First-principles data

the gas-phase ion-pair formation e⁻ + InOI → InO⁺ (as loosely held pieces) + I⁻ + e⁻
functional: ωB97M-V//ωB97X-D3(BJ)
remark: not checked against measurements
thermochemical threshold E_th(0 K): 7.97 eV

gas-phase electron-impact dissociative ionization e + CF3SO3H → CF2SO2OH⁺ + F + 2e, parent molecule: trifluoromethanesulfonic acid
functional: r2SCAN-D4//ωB97X-D3(BJ)
remark: not checked against measurements
thermochemical threshold E_th(0 K): 14.09 eV

Mo(110)-(2×1) with 0.5 ML of O in threefold hollow sites, surface O atom (bonded to 3 Mo, and to W of the adsorbate; 0.1 Å above the adsorbate-free surface's top heavy atom) beside intact adsorbed WF6, θ = 0.89 nm⁻²
functional: r2SCAN on r2SCAN+rVV10 geometries
atoms-in-molecules (AIM) charge on O in the ground state: -1.17 e
q_Bader(O) with the core hole (hole charge included): -0.79 e

gas-phase reaction Zr(NMe2)3(NEt2) → ZrH(NMe2)3 + EtN=CHMe
functional: CCSD(T)//PBE0-D3(BJ)
remark: not checked against measurements; the saddle lies below the separated products
ΔH‡ (298 K), one step: 152.6 kJ mol⁻¹

wurtzite-structure ZnO with 25% of its cation sites occupied by Cd, (0001)-oriented film at +3% biaxial strain, single Zn36Cd12O48 special quasirandom structure
functional: DFT-LDA
remark: not checked against measurements; the gap is narrow, which makes responses unsure
stiffened longitudinal acoustic velocity along c: 5.35 km s⁻¹

gaseous Ga(OH), name: hydroxogallium
functional: binary-encounter-Bethe (BEB) theory on Hartree-Fock orbitals with an ωB97M-V threshold
remark: not checked against measurements
electron-impact TICS at 70 eV: 4.88 Å²
electron-impact TICS at 100 eV: 4.85 Å²
electron-impact TICS at 200 eV: 4.10 Å²
electron-impact TICS at 500 eV: 2.66 Å²
electron-impact TICS at 1000 eV: 1.72 Å²

4H-SiC in P63mc, vacancy of Si, 4H polytype, charge -4, on the Si site with 4 C at 1.88 to 1.89 Å, atom: C with 3 Si at 1.77 Å, 2.1 Å from the defect
functional: r2SCAN ΔSCF
remark: such values missed their lab check
ΔE_B(C 1s) relative to the same site in the perfect lattice: -3.42 eV
C 1s XPS chemical shift vs. the mean of all carbon sites in the defect-free crystal: -3.45 eV
initial-state C 1s binding-energy shift with respect to the corresponding site in the pristine crystal: -3.27 eV
core-hole screening component of the carbon 1s XPS chemical shift vs. the same crystallographic site in the defect-free crystal: -0.15 eV

reactant complex of the gas-phase reaction MoH2Cp2 + Si(OH)4 → MoH2(OSi(OH)3)Cp + CpH, singlet; second reactant: a molecular model of a silanol, in a model with no Si-H; surface modeled: silica
functional: PW6B95-D3(BJ)//ωB97X-D3(BJ)
remark: not checked against measurements
enthalpy relative to the separated reactants at 298 K: -37.2 kJ mol⁻¹